Calculated properties

ScYN$_{2}$ (No. 12) by TPSS (remark: doubtful: the gap is so narrow that the bands may be crossed or inverted) → calculated E$_{g}$^dir 0.576 eV
TiMo$_{2}$Ni$_{9}$ (No. 160), -0.5% [0001] uniaxial strain by PBEsol → average volume per atom 11.4 Å³/atom
ordered In$_{0.75}$Ga$_{0.25}$Te$_{0.5}$Se$_{0.5}$ (No. 156), ε$_{biax}$ = +1.6% in the (0001) plane by rev-vdW-DF2 → average volume per atom 32.5 Å³/atom
WMoP2Cl2 (P-6m2) by rVV10 → a-axis length 3.105 angstrom, cell parameter along the c axis 13.29 angstrom, calculated density 6.173 g/cm3, avg. NN distance r$_{NN}$ 2.534 angstrom